crystal  system  method  remark  log10 of the Ru(0001)/SiOCH uptake rate ratio at 150 °C  log10 of the Ru(0001)/SiOCH uptake rate ratio at 250 °C  log10 of the Ru(0001)/SiOCH uptake rate ratio at 350 °C
bare Ru(0001) against SiOCH (modelled by methylated amorphous SiO₂ with 2.8 Si-CH₃ and 1.4 OH per nm²)  initial uptake of tricarbonyl(trimethylenemethane)ruthenium after the inhibitor acetic acid (100 Pa; a full layer wherever it stays), precursor pressure of 10 Pa  transition-state theory on optB88-vdW//r2SCAN+rVV10 (no better than guessing on published processes)  r2SCAN+rVV10 missed its lab check on sticking probabilities; first steps on ideal surfaces, not a film's selectivity; one patch of a glass that a learned potential made; the slab may have a lower form; this approach missed its lab check on selectivity; uptake on Ru(0001) is rough; uptake on SiOCH may be too high  -9.4  -7.7  -6.6